Simulation summary

Formula & Symmetry & Case & Theory & Remark & Result \\
\hline
indium gallium zinc oxide & R3m & point defect Ce$_{\mathrm{Zn}}$ & DFT-HSE06 & less sure for a partly filled d or f shell; the host's gap may be too narrow; not checked against measurements & double donor level (+/2+) above E$_{v}$ 2.21 eV; double donor level (+/2+) below E$_{c}$ 0.83 eV \\
amorphous SiO2 with 4.1 OH per nm² & - & reaction O-[C3H9Si]* + ZrCl4 → O-ZrCl3* + [C3H9Si]Cl at a full inhibitor layer of (dimethylamino)trimethylsilane (bound by SiMe3(NMe2) + H* → SiC3H9* + C2H7N; 2.8 per nm²), less one molecule per cell,, 1.45 nm² cell, gas at 10 Pa & transition-state theory on HSE06-D3(BJ)//r2SCAN+rVV10 & not checked against measurements; one patch of a glass that a learned potential made; the slab has a lower form; with estimated vibrations & common logarithm of the net per-site reaction rate in s⁻¹ at 150 °C, competition from other reactions ignored -9.5; common logarithm of the net per-site reaction rate in s⁻¹ at 250 °C, competition from other reactions ignored -7.7; common logarithm of the net per-site reaction rate in s⁻¹ at 350 °C, competition from other reactions ignored -6.5 \\
aqueous Si-Cl scission on post-halogen-etch Si (Si(SiH$_{3}$)$_{3}$-Cl cluster) with F⁻ as the attacking species & - & 4 further explicit waters, etchant at 1 mol/L, associative path & ωB97M-V/SMD//B3LYP-D4 & this method missed its lab check & E$_{el}$(reactant complex) − E$_{el}$(separated reactants) -36.7 kJ mol⁻¹; relative electronic energy of the adduct intermediate (separated reactants set to zero) -95.3 kJ mol⁻¹; electronic energy of the exit-channel complex relative to the separated-reactant asymptote -98.3 kJ mol⁻¹ \\
lithium monoboride & P6$_{3}$/mmc & r2SCAN structure & HSE06 + Boltzmann transport with a constant mean free path & the same calculation in r2SCAN missed its lab check; the lattice has imaginary phonons at 295 K in one or more functionals; the mean Hall coefficient's sign depends on the scattering that is assumed; so anisotropic that a polycrystal's value can lie far from the mean & low-field Hall coefficient R$_{0}$ for H ∥ a at T = 295 K -6.65 ×10⁻¹⁰ m³/C; low-field ordinary Hall coefficient R$_{H}$ at 295 K for B ∥ c -1.41 ×10⁻¹⁰ m³/C; low-field ordinary Hall constant at 295 K, averaged over field directions (positive if hole-like) -4.90 ×10⁻¹⁰ m³/C \\
SiO$_{2}$/strained-Si$_{0.5}$Ge$_{0.5}$(001) (in-plane lattice constant of Si) & - & Si atom (bonded to 2 Si at 2.40 to 2.41 Å and 1 Ge at 2.42 Å; 0.0 Å from the defect's centre; 0.5 Å into the Si0.5Ge0.5 from the interface) at a Si dangling bond (backed by two Si and one Ge) (charge -1; 0.5 Å into the Si0.5Ge0.5 from the interface) in a stack & DFT-HSE06 & one small model of the interface; the alloy is an ordered stand-in & q$_{IAO}$(Si) in the ground state -0.25 e \\
Si0.5Ge0.5(100)-(2×1), with one H on each dimer atom & - & O atom (in C2H2F3O2; bonded to C, and to Si of the surface) of reacted CF3COOH (turned into C2H2F3O2 (with H from the slab, on Si)), coverage 0.82 per nm² & r2SCAN ΔSCF on r2SCAN+rVV10 geometries & not checked against measurements; one random arrangement of the alloy; other products may be lower & O 1s core-level shift with respect to C-bound O in gaseous CF$_{3}$COOH -2.59 eV; O 1s binding-energy shift excluding final-state relaxation, relative to O bound to C in gaseous CF$_{3}$COOH -0.09 eV; O 1s BE shift due to final-state effects, referenced to O bound to C in CF$_{3}$COOH vapor -2.50 eV \\
prereactive complex (MoOF$_{4}$ + B(OH)(OSiH$_{3}$)$_{2}$ → MoO(OB(OSiH$_{3}$)$_{2}$)F$_{3}$ + HF, gas phase) & - & singlet; second reactant: a molecular model of boron's hydroxyl; surface modeled: silica & ωB97X-D3(BJ) & - & ΔS(298 K, 1 bar) relative to separated reactants -164.0 J/(mol K); Hirshfeld charge of the first reactant fragment -0.10 e \\
reaction AlH(N(CH3)2)2* → Al(N(CH3)2)2* + H* on Al-terminated Al3Ti(110) & - & - & RPBE//rev-vdW-DF2 & this method puts whole depositions too far uphill & reaction energy with each species adsorbed separately 0.13 eV \\
a-GaZnO (Ga:Zn = 1:5) & - & Ga atom (bonded to 4 O; 2.80 Å from the defect) at interstitial H (charge +1; as a hydroxyl; nearest metals Zn at 2.4 Å, Zn at 2.5 Å, Zn at 2.5 Å, Zn at 2.6 Å and Zn at 2.6 Å) & HSE06 on r2SCAN geometries & such values missed their lab check; a learned potential made the glass & ⁷¹Ga quadrupole coupling constant (C_Q) 9.0 MHz \\
formation of neutral [Ni(HO$_{2}$)(OH)(H$_{2}$O)$_{4}$] and H⁺ from the [Ni(HO$_{2}$)(H$_{2}$O)$_{5}$]⁺ cation in water & - & ligand, in any protonation state: peroxide & r2SCAN-D4/SMD//B3LYP-D4 with 12 explicit outer waters & the same calculation in ωB97M-V/SMD missed its lab check; the method's mean absolute error on like measurements is 2.6 log units & pKa (25 °C) 5.3 \\
diamond cubic silicon & Fd$\bar{3}$m & point defect Ta$_{\mathrm{i}}$, charge +2, spin 3/2, about Td symmetry, nucleus: Si with 4 Si at 2.35 to 2.36 Å, 4.54 Å from the atom with the most spin, mean of 12 alike & r2SCAN on HSE06 geometries & sensitive to the k-mesh & atomic spin population (Voronoi partitioning) 0.007 electrons \\
amorphous In-Ga-Zn oxide (In:Ga:Zn = 2:1:2) & - & Ga atom (neighbours O at 1.81, 1.85, 1.90 and 1.93 Å; nearest metal Zn at 3.09 Å; 4.44 Å from the defect) at an O vacancy (charge +1; the missing O was bonded to 2 Ga and 1 Zn; nearest metals Ga at 1.6 Å, Zn at 2.2 Å, Ga at 2.7 Å, Zn at 2.9 Å and Ga at 3.4 Å) & LAK on r2SCAN geometries & a learned potential made the glass; this form is never the stable one in HSE06 & s-projected atomic spin population (PAW sphere) 0.004 electrons; p-projected spin density integrated over the atomic PAW sphere 0.004 electrons; local d spin magnetization in the PAW sphere 0.002 electrons \\
Co impurity at the bcc W Σ9 (114)[1$\bar{1}$0] symmetric tilt GB & - & 1.17 solute atoms per nm² & RPBE & the same calculation in r2SCAN missed its lab check & lowest segregation energy E$_{seg}$,min with respect to the most stable solute site in bulk W (negative if bound) -1.40 eV \\
the aqueous cleavage of the Si-O bond of Si(OSiH3)2Cl-OSiH3 (a cluster model of SiO2) by acid hydrolysis with H3O⁺ & - & 3 further explicit waters, etchant at 1 mol/L, a second alternative to the lowest path found, associative path & LC-ωPBE-D3(BJ)/SMD//B3LYP-D4 & this method missed its lab check; probably too high, as the hydronium must stay beside the bond & free energy of activation ΔG$_{act}$ (25 °C, max. rise from reactants or any prior minimum) 124.6 kJ mol⁻¹ \\
H$_{2}$S/GaN(10$\bar{1}$0)-(NH$_{2}$,H) with one NH$_{2}$ on every top Ga and one H on every top N & - & coverage 1.01 per nm², intact & r2SCAN+rVV10 & - & Bader net charge on the adsorbed molecule or its fragments -0.05 e; E$_{vac}$(after adsorption) − E$_{vac}$(before adsorption) 0.43 eV \\
hydrogenated amorphous silicon carbide (SiC:H) with 42% H (modelled as Si40C44H60) & - & reaction Si-C + H2O → Si-OH + H-C of one molecule with one Si-C bond, at one 1.88 Å bond picked as typical, with the attacked Si bonded to 4 C, and the leaving C to 2 H and 2 Si at angles of 107°, 108° and 111° to the bond & r2SCAN on r2SCAN+rVV10 geometries & barely checked against measurements; the glass is a bond-switching model; probably about 0.2 eV too low, to judge by coupled cluster on molecules & E$_{TS}$ (vs. free gas + empty glass) 2.73 eV; reaction barrier measured from the molecule's most stable state beside the bond 2.98 eV \\